{"compound": "amorphous Al2O3 (7.2 OH per nm²) after chemisorption of (ethylcyclopentadienyl)(pyrrolyl)ruthenium as O-Ru(EtCp)* at O-H* sites with release of pyrrole", "system": "reaction Ru(EtCp)* + H2 → RuH(EtCp)* + H* (with that H on an atom that held the fragment), 1.11 nm² cell, gas at 10 Pa", "method": "transition-state theory on rev-vdW-DF2//r²SCAN+rVV10", "remark": "not checked against measurements; one patch of a glass that a learned potential made; the precursor's own reaction is doubtful; the product can fall back, so it assumes a further step that takes 1 s; the reference surface relaxed to a lower form; the slab has a lower form", "lg(r_net / s⁻¹) per site, competing pathways excluded, T = 150 °C": -20.3, "lg(r_net / s⁻¹) per site, competing pathways excluded, T = 250 °C": -18.5, "lg(r_net / s⁻¹) per site, competing pathways excluded, T = 350 °C": -17.2, "lg(r_net / s⁻¹) per site, competing pathways excluded, T = 450 °C": -16.3}
{"compound": "bare (0001) face of ruthenium", "system": "reaction Ru(EtCp)2 → C14H17Ru* + H* (by C-H scission; Ru(EtCp)2 = bis(ethylcyclopentadienyl)ruthenium) at a full inhibitor layer of 1-hexene (bound by BuCHCH2 → C6H11* + ½ H2; 4.4 per nm²), 1.57 nm² cell", "method": "r²SCAN+rVV10", "remark": "not checked against measurements", "ΔE_TS (vs. separated reactants) [eV]": 1.27, "ΔE‡ (from the adsorbed state) [eV]": 2.06, "TS energy on the inhibited surface relative to that on the uninhibited surface, each at its best site [eV]": 3.56, "energy of the adsorbed products relative to the separated reactants [eV]": 0.50}
{"compound": "bare TiN(100) slab", "system": "(cyclopentadienyl)indium adsorbed on a full inhibitor layer of butanethiol (bound by BuSH → C4H9S* + ½ H2; 5.6 per nm²), 1.78 nm² cell", "method": "r²SCAN+rVV10", "remark": "the reference layer relaxed to a lower form", "minimum C(molecule)–H(inhibitor) distance [Å]": 2.82, "z-position of the precursor In relative to the top heavy atom of the undisturbed layer [Å]": 5.2}
{"compound": "amorphous SiO2 with 4.1 OH per nm²", "system": "reaction O-[C6H15Si]* + HfCl4 → O-HfCl3* + [C6H15Si]Cl at a full inhibitor layer of (tert-butyl)(dimethylamino)dimethylsilane (bound by SiMe2(tBu)(NMe2) + H* → SiC6H15* + C2H7N; 2.1 per nm²), less one molecule per cell,, 1.45 nm² cell", "method": "ωB97M-V//r²SCAN+rVV10", "remark": "not checked against measurements; one patch of a glass that a learned potential made; the slab has a lower form", "ΔE_TS (vs. separated reactants) [eV]": 0.90, "ΔE‡ (from the adsorbed state) [eV]": 2.22, "energy of the adsorbed products relative to the separated reactants [eV]": -0.42, "ΔE_r for non-interacting reactants going to non-interacting products [eV]": 0.24}
{"compound": "disordered RuO2 layer on Ru(0001), with 3.8 OH per nm² (a model of ruthenium's native oxide)", "system": "MoCl5 adsorbed on a full inhibitor layer of 3-hexyne (bound by hexyne → C6H10*; 0.6 per nm²), 1.57 nm² cell", "method": "rev-vdW-DF2//r²SCAN+rVV10", "remark": "not checked against measurements; its electronic state is in doubt; one patch of a glass that a learned potential made", "molecular adsorption energy (negative if bound) [eV]": -1.60}
{"compound": "bare (110) face of molybdenum", "system": "MoO2Cl2 adsorbed on a full inhibitor layer of benzoic acid (bound by PhCOOH → C7H5O2* + ½ H2; 2.0 per nm²), less one molecule per cell,, 1.54 nm² cell, gas at 10 Pa", "method": "transition-state theory on r²SCAN+rVV10", "remark": "not checked against measurements; with estimated vibrations", "log10 of the equilibrium fractional coverage of the molecular (non-dissociated) precursor state at 400 °C, ignoring its reactions": 0.0}
{"compound": "bare W(110)", "system": "reaction Zr(NMe2)4 → C8H23N4Zr* + H* (by C-H scission; Zr(NMe2)4 = tetrakis(dimethylamido)zirconium) at a full inhibitor layer of aniline (bound by aniline → C6H6N* + ½ H2; 2.7 per nm²), less one molecule per cell,, 1.48 nm² cell, gas at 10 Pa", "method": "transition-state theory on optB88-vdW//r²SCAN+rVV10", "remark": "not checked against measurements; its electronic state is in doubt; with estimated vibrations", "Arrhenius activation energy for reaction from the adsorbed state (250 °C) [eV]": 0.52, "log10 of the rate constant from the adsorbed state in s⁻¹ at 250 °C": 3.0}
{"compound": "amorphous WO3 with 4.1 OH per nm² (a model of tungsten's native oxide), carrying the product of MoO2(acac)2 → MoO2(acac)* + acac*", "system": "reaction MoO2(acac)* + H2 → MoHO2* + Hacac, 1.46 nm² cell", "method": "r²SCAN+rVV10", "remark": "one patch of a glass that a learned potential made; the precursor's own reaction is doubtful", "net Bader charge of the reacting Mo atom at the TS [e]": 2.69}